At the PBEsol ΔSCF on r2SCAN+rVV10 geometries level, a surface Ga atom (bonded to 3 O, and to N of the adsorbate; 1.0 Å below the adsorbate-free surface's top heavy atom) beside reacted Ta(NMe2)5 (turned into C10H31N5Ta (with H from the slab, on Ga and O)) on am-InGaZnO₄ with a surface OH concentration of 6.9 per nm² (surface coverage 0.86 nm⁻²) (remark: its lab check passed, but had no case like this; one small patch, and a learned potential made the glass; the surface is metastable, as it has a lower form; its calibration, in a metal, may not carry over; other products may be lower) shows a core-level Ga 2p3/2 binding energy (from the vacuum level of the adsorbate-free surface, calibrated to one measured line) of 1121.79 eV. At the detailed balance with unit sticking on optB88-vdW//rev-vdW-DF2 level, surface-bound CH₃CH₂CH₂CH₃ on silicon-terminated Mo₃Si(110) (remark: the same calculation in rev-vdW-DF2 missed its lab check on binding energies) shows a log10 of the desorption rate constant in s⁻¹ (200 °C) of 10.9, a log10 of the desorption rate constant in s⁻¹ (300 °C) of 11.7 and a log10 of the desorption rate constant in s⁻¹ (400 °C) of 12.2. According to r2SCAN+rVV10, an O atom (in ClMoO2; bonded to Mo, and to Ga of the surface) of the adsorbed product of the step MoO2Cl2 → MoO2Cl* + Cl* on bare (101̄0) face of GaN (surface coverage 1.01 nm⁻²) (remark: the product may have lower forms) has a bond length O-Mo of 1.78 Å, a bond length O-Ga (to the surface) of 1.96 Å and a height above the adsorbate-free surface's top heavy atom of 1.6 Å. According to DFT (PBEsol), Fe on Ir's site at the 1/2⟨110⟩ edge dislocation in Ir in Fm-3m (Burgers vector 1/2⟨110⟩, line along ⟨112⟩, glide plane (111), one defect per 9.4 Å of line) has a distance from Fe to its nearest atom (in the bulk) of 2.68 Å, a Löwdin charge of Fe (in the bulk) of 0.45 e and a Hirshfeld moment of Fe (in the bulk) of 2.30 μB. At the r2SCAN-D4/SMD//B3LYP-D4 level, Si(CH₃)₃–OSiH₃ + HCl (aqueous Si–O cleavage, low-k organosilicate cluster model) (3 additional explicit water molecules, 1 M preassociated etchant, direct pathway without adduct formation) (remark: this method missed its lab check) shows a Gibbs energy of the reactant complex relative to the separated reactants (25 °C) of 25.7 kJ/mol, a Gibbs energy of the transition state relative to the separated reactants (Si-Cl forms, Si-O breaks and 2 H transfers, 25 °C) of 100.2 kJ/mol and a Gibbs energy of the product complex relative to the separated reactants (25 °C) of 53.4 kJ/mol. According to HSE06 hybrid DFT, platinum substituting for molybdenum in 2H-molybdenum(IV) sulfide has a distance from the Pt atom to its nearest neighbour, S (charge 0) of 2.30 Å, a displacement of the Pt atom from the lattice site (charge 0) of 0.57 Å, a distance from the Pt atom to its nearest neighbour, S (charge -1) of 2.30 Å, a displacement of the Pt atom from the lattice site (charge -1) of 0.62 Å, a distance from the Pt atom to its nearest neighbour, S (charge -2) of 2.30 Å and a displacement of the Pt atom from the lattice site (charge -2) of 0.66 Å. According to rev-vdW-DF2//r2SCAN+rVV10, the removal of one surface atom as AlF3(g) on clean Al(110) surface after uptake of 13.3 F atoms/nm² (0.90 nm^2 surface supercell) (remark: not checked against measurements; a rebuilt layer, which a real surface needn't reach; an upper bound) has a removal energy (at the easiest site found, with any ligands taken from the surface) of 2.67 eV. According to r2SCAN meta-GGA, an O atom (bonded to 1 In, 1 Ga and 1 Zn; 2.99 Å from the defect) at interstitial H (charge +1; as a hydroxyl; nearest metals Zn at 2.5 Å, Zn at 2.6 Å, Zn at 2.6 Å, Zn at 2.9 Å and Zn at 3.0 Å) in amorphous 1:1:2 indium-gallium-zinc oxide (remark: not checked against measurements; a learned potential made the glass; includes a lasting rearrangement of the glass; without the cell's charged background, about 0.2 eV higher per unit of positive charge; with the core hole its sign may differ) has an initial-state O 1s binding-energy shift (relative to its element's mean in the defect-free film) of 0.06 eV and an initial-state O 1s binding-energy shift (relative to the same atom without the defect) of 0.02 eV. At the LAK + Landauer transport level, interstitial C at the Σ3 (112)[1-10] symmetric tilt grain boundary in L12 Al3Sc (1.22 solute atoms per nm²) (remark: the same calculation in r2SCAN missed its lab check on pure metals' clean boundaries; may not be converged) shows a specific resistance added to the clean boundary's of 0.12 fΩ m², a specific resistance of 1.89 fΩ m², a mean electron reflection probability of 51.5 % and a Landauer conductance per area of 0.2719 ×10¹⁵ S/m². According to a mean-field microkinetic model on rev-vdW-DF2 (worse than guessing on published processes), thermal ALD of TiAl on Al-terminated γ-TiAl(110) from TiCpCl3, then Al(CH3)2Cl, then H2 (doses: 10 Pa for 2 s then 100 Pa for 10 s then 100 Pa for 10 s, with 5 s purges) (remark: this model missed its lab check; the model has no sink for the precursor's carbon, so any that stays limits growth; saturation is unsure, as dense layers rebuild the surface; no growth of TiAl, with solid TiC favoured; that may be false, as this functional puts deposition too far uphill) has a net Al growth per cycle (100 °C) of 0.00 atoms/nm², a net Ti growth per cycle (100 °C) of 0.00 atoms/nm², a net Al growth per cycle (400 °C) of 0.00 atoms/nm² and a net Ti growth per cycle (400 °C) of 0.00 atoms/nm². According to r2SCAN-D4//ωB97X-D3(BJ), gaseous MnCl(CO)5 (name: pentacarbonylchloromanganese) (remark: not checked against measurements) has an adiabatic electron affinity of 1.80 eV and an anion vertical detachment energy of 2.50 eV. According to harmonic transition-state theory on optB88-vdW//rev-vdW-DF2, the reaction Co(acac)2* → Co(CH3C(O)CHC(CH2)O)(acac)* + H* on Si-terminated CoSi2(111) (acac: acetylacetonate) (remark: the same calculation in rev-vdW-DF2 missed its lab check on barriers) has a log10 of the forward rate constant in s⁻¹ (200 °C) of 11.0, a log10 of the forward rate constant in s⁻¹ (300 °C) of 11.6, a log10 of the forward rate constant in s⁻¹ (400 °C) of 12.0, a log10 of the backward rate constant in s⁻¹ (300 °C, per site at unit coverages) of 5.8 and a log10 of the reaction probability per collision from the gas (300 °C) of 0.0.